First-principles data

1. a-In-Zn-O (cation ratio In:Zn = 1:3), Zn atom (bonded to 4 O at 1.95 to 2.00 Å) (the higher in coupling of 2 such), sample 7, generated by quenching, no defect introduced: DFT (r2SCAN) (remark: such values missed their lab check; a learned potential made the glass) nuclear quadrupole coupling constant C_Q of ⁶⁷Zn 17.0 MHz, electric-field-gradient (EFG) asymmetry η 0.40
2. amorphous In-Ga-Zn-O (In:Ga:Zn = 1:1:4), Zn atom (bonded to 4 O; to 5 O without the defect; 2.54 Å from the defect) at interstitial H (charge +1; as a hydroxyl; nearest metals Zn at 2.3 Å, Ga at 2.4 Å, Zn at 2.5 Å, Ga at 2.6 Å and Zn at 3.1 Å): HSE06 on r²SCAN geometries (remark: such values missed their lab check; a learned potential made the glass; includes a lasting rearrangement of the glass) nuclear quadrupole coupling constant C_Q of ⁶⁷Zn 19.3 MHz
3. a-Ga-Zn-O (cation ratio Ga:Zn = 1:5), Zn atom (bonded to 4 O at 1.94 to 2.03 Å) (the higher in coupling of 2 such), sample 7, generated by quenching, no defect introduced: DFT (r2SCAN) (remark: such values missed their lab check; a learned potential made the glass) nuclear quadrupole coupling constant C_Q of ⁶⁷Zn 22.4 MHz, electric-field-gradient (EFG) asymmetry η 0.35
4. amorphous In-Ga-Zn-O (In:Ga:Zn = 2:1:3), Zn atom (bonded to 4 O; 3.49 Å from the defect) at an O vacancy (charge +2; the missing O was bonded to 2 In and 1 Zn; nearest metals Zn at 2.1 Å, In at 2.4 Å, In at 2.8 Å, Zn at 3.1 Å and Zn at 3.1 Å): HSE06 on r²SCAN geometries (remark: such values missed their lab check; a learned potential made the glass; includes a lasting rearrangement of the glass) nuclear quadrupole coupling constant C_Q of ⁶⁷Zn 13.6 MHz
5. a-In-Zn-O (cation ratio In:Zn = 1:5), Zn atom (bonded to 5 O at 1.97 to 2.26 Å), sample 5, generated by quenching, no defect introduced: HSE06 on r²SCAN geometries (remark: such values missed their lab check; a learned potential made the glass) nuclear quadrupole coupling constant C_Q of ⁶⁷Zn -18.8 MHz
6. amorphous In-Ga-Zn-O (In:Ga:Zn = 5:1:3), Zn atom (bonded to 4 O; 3.13 Å from the defect) at interstitial H (charge -1; as a hydroxyl; nearest metals Zn at 2.4 Å, Zn at 2.5 Å, In at 2.7 Å, In at 3.0 Å and Zn at 3.1 Å): LAK on r²SCAN geometries (remark: such values missed their lab check; a learned potential made the glass; it may ionize in a larger cell; metals trap two of the electrons, and in HSE06 such forms are almost never as stable as charge +1) nuclear quadrupole coupling constant C_Q of ⁶⁷Zn 20.2 MHz
7. a-Ga-Zn-O (cation ratio Ga:Zn = 1:2), Zn atom (bonded to 4 O; 2.99 Å from the defect) at an O vacancy (charge +2; the missing O was bonded to 1 Ga and 2 Zn; nearest metals Zn at 2.4 Å, Ga at 2.4 Å, Zn at 3.0 Å, Zn at 3.2 Å and Zn at 3.5 Å): DFT (r2SCAN) (remark: such values missed their lab check; a learned potential made the glass) nuclear quadrupole coupling constant C_Q of ⁶⁷Zn 34.5 MHz, electric-field-gradient (EFG) asymmetry η 0.85
8. a-In-Zn-O (cation ratio In:Zn = 2:1), Zn atom (bonded to 4 O; 3.60 Å from the defect) at an O vacancy holding two H (charge +2; as one H on metal and a hydroxyl; the missing O was bonded to 2 In and 2 Zn; nearest metals Zn at 2.2 Å, In at 2.2 Å, Zn at 2.3 Å, In at 2.6 Å and In at 2.9 Å): HSE06 on r²SCAN geometries (remark: such values missed their lab check; a learned potential made the glass; includes a lasting rearrangement of the glass) nuclear quadrupole coupling constant C_Q of ⁶⁷Zn 7.6 MHz
9. amorphous In-Ga-Zn oxide (In:Ga:Zn = 1:4:1), Zn atom (neighbours O at 1.88, 1.93, 2.07 and 2.08 Å; nearest metal Ga at 2.85 Å; 2.22 Å from the defect) at an O vacancy (charge +2; the missing O was bonded to 1 In, 2 Ga and 1 Zn; nearest metals Ga at 1.9 Å, Zn at 2.2 Å, In at 2.3 Å, Ga at 2.4 Å and Ga at 3.5 Å): HSE06 on r²SCAN geometries (remark: such values missed their lab check; a learned potential made the glass; includes a lasting rearrangement of the glass) nuclear quadrupole coupling constant C_Q of ⁶⁷Zn 37.4 MHz, electric-field-gradient (EFG) asymmetry η 0.52
10. a-Ga-Zn-O (cation ratio Ga:Zn = 1:1), Zn atom (bonded to 4 O at 1.93 to 2.11 Å), sample 7, generated by quenching, no defect introduced: HSE06 on r²SCAN geometries (remark: such values missed their lab check; a learned potential made the glass) nuclear quadrupole coupling constant C_Q of ⁶⁷Zn 39.2 MHz
11. amorphous In-Ga-Zn-O (In:Ga:Zn = 1:3:2), Zn atom (bonded to 4 O; 2.75 Å from the defect) at interstitial H (charge -1; as a hydroxyl; nearest metals Ga at 2.4 Å, Ga at 2.7 Å, Ga at 2.7 Å, Zn at 2.7 Å and Zn at 2.7 Å): HSE06 on r²SCAN geometries (remark: such values missed their lab check; a learned potential made the glass; metals trap two of the electrons, and in HSE06 such forms are almost never as stable as charge +1; includes a lasting rearrangement of the glass) nuclear quadrupole coupling constant C_Q of ⁶⁷Zn 15.5 MHz
12. amorphous In-Ga-Zn-O (In:Ga:Zn = 2:1:1), Zn atom (bonded to 5 O; 3.78 Å from the defect) at an O vacancy (charge 0; the missing O was bonded to 2 In, 1 Ga and 1 Zn; nearest metals Ga at 2.2 Å, Zn at 2.2 Å, In at 2.3 Å, In at 2.6 Å and In at 3.0 Å): LAK on r²SCAN geometries (remark: such values missed their lab check; a learned potential made the glass; includes a lasting rearrangement of the glass; the sign means little, as η is near 1) nuclear quadrupole coupling constant C_Q of ⁶⁷Zn -26.4 MHz
13. amorphous In-Ga-Zn-O (In:Ga:Zn = 2:3:1), Zn atom (bonded to 5 O at 2.03 to 2.12 Å), sample 3, generated by quenching, no defect introduced: HSE06 on r²SCAN geometries (remark: such values missed their lab check; a learned potential made the glass) nuclear quadrupole coupling constant C_Q of ⁶⁷Zn 18.9 MHz
14. non-crystalline InGaZnO4 formed by cooling at 270 kelvin per picosecond, Zn atom (bonded to 3 O and 1 H; to 4 O without the defect; 1.66 Å from the defect) at an O vacancy with one H 3.5 Å away (charge -1; as H on metal; the missing O was bonded to 1 In and 3 Zn; the metals nearest to the vacant site are In at 1.6 Å, In at 1.8 Å, Zn at 2.0 Å, Zn at 3.6 Å and In at 3.9 Å): HSE06 on r²SCAN geometries (remark: such values missed their lab check; a learned potential made the glass; metals trap two of the electrons, and in HSE06 such forms are almost never as stable as charge +1; includes a lasting rearrangement of the glass) nuclear quadrupole coupling constant C_Q of ⁶⁷Zn 21.4 MHz
15. amorphous In-Ga-Zn-O (In:Ga:Zn = 1:2:1), Zn atom (bonded to 4 O; 3.95 Å from the defect) at interstitial H (charge -1; as a hydroxyl; nearest metals In at 2.6 Å, In at 2.6 Å, Ga at 2.7 Å, Ga at 2.8 Å and Ga at 3.0 Å): LAK on r²SCAN geometries (remark: such values missed their lab check; a learned potential made the glass; metals trap two of the electrons, and in HSE06 such forms are almost never as stable as charge +1; includes a lasting rearrangement of the glass) nuclear quadrupole coupling constant C_Q of ⁶⁷Zn 40.5 MHz
16. amorphous In-Ga-Zn oxide (In:Ga:Zn = 5:1:6), Zn atom (bonded to 4 O; to 5 O without the defect; 3.58 Å from the defect) at interstitial H (charge -1; as a hydroxyl; nearest metals Zn at 2.3 Å, In at 2.5 Å, Ga at 2.8 Å, In at 3.0 Å and Zn at 3.2 Å): LAK on r²SCAN geometries (remark: such values missed their lab check; a learned potential made the glass; it may ionize in a larger cell; metals trap two of the electrons, and in HSE06 such forms are almost never as stable as charge +1; includes a lasting rearrangement of the glass; the sign means little, as η is near 1) nuclear quadrupole coupling constant C_Q of ⁶⁷Zn 20.4 MHz